DFT results

- BaCu4As2 [Cmmm], +1.2% biaxial strain in the (100) plane: DFT-PBEsol (remark: doubtful) strain energy Es 2.388 meV/atom
- zinc-blende magnesium selenide, (111) in-plane biaxial strain of -2.4%: DFT-r2SCAN strain energy Es 9.188 meV/atom, mean in-plane normal stress in the tension-positive convention -2.358 GPa
- Al2 Ga1 N4 Sc1 [Cmmm], +1.5% strain along the [100] axis, no transverse cell relaxation: PET-OMAD-S (machine-learned potential) strain energy Es 3.160 meV/atom, σ (uniaxial, tension positive) 6.958 GPa
- cubic potassium tantalum oxide, under uniaxial strain of +2% in the [111] direction: DFT-PBEsol strain energy Es 3.986 meV/atom, σ (uniaxial, tension positive) 5.058 GPa
- Ba2 Cu1 Ir1 [R3m], (0001) in-plane biaxial strain of -1.5%: PET-OMAD-S (machine-learned potential) strain energy Es 4.467 meV/atom, mean in-plane normal stress in the tension-positive convention -1.431 GPa
- rutile stannic oxide, sheared by +1.5% between the [100] and [001] axes: vdW-DF-C09 strain energy Es 0.735 meV/atom, σ_shear 1.226 GPa
- I2 O2 Pb2 Sr1 [C2/m], (001) in-plane biaxial strain of +1%: rVV10 strain energy Es 1.127 meV/atom, mean in-plane normal stress in the tension-positive convention 0.596 GPa
- SrSiO3 [Pm-3m], +1.5% uniaxial strain along [110]: DFT-PBEsol strain energy Es 2.583 meV/atom, σ (uniaxial, tension positive) 5.695 GPa
- RbTaF6 (rubidium hexafluorotantalate(V)) [Fm-3m], under uniaxial strain of +1% in the [001] direction: SG4 strain energy Es -0.039 meV/atom, σ (uniaxial, tension positive) 0.272 GPa
- Al1 As1 Cd1 Se1 [R3m], (0001) in-plane biaxial strain of -2%: PET-OMat-S (machine-learned potential) strain energy Es 7.223 meV/atom, mean in-plane normal stress in the tension-positive convention -2.241 GPa
- Au3 Ge1 Sr2 [R-3m], (0001) in-plane biaxial strain of +1.5%: DFT-HSE06 (remark: doubtful) strain energy Es 2.656 meV/atom
- SrZrSi2O7 [C2], +1% biaxial strain in the (001) plane: DFT-r2SCAN strain energy Es 1.673 meV/atom, mean in-plane normal stress in the tension-positive convention 2.079 GPa
- Cd1 Mg2 O4 Zn1 [Cm], (001) in-plane biaxial strain of -0.5%: DFT-PBEsol strain energy Es 0.300 meV/atom, mean in-plane normal stress in the tension-positive convention -0.745 GPa
- Ag1 Ba2 Cu1 [R3m], -3% biaxial strain in (11-20), no Poisson relaxation: MACE-MPA-0 (machine-learned potential) strain energy Es 7.631 meV/atom, mean in-plane normal stress in the tension-positive convention -1.099 GPa
- β-HgS [F-43m], -0.5% uniaxial strain along [001]: BLYP strain energy Es 0.047 meV/atom, σ (uniaxial, tension positive) -0.098 GPa
- Ca1 K1 O4 Rb1 Sn1 [P2/m], (001) in-plane biaxial strain of -3%: DFT-r2SCAN strain energy Es 19.33 meV/atom, mean in-plane normal stress in the tension-positive convention -7.076 GPa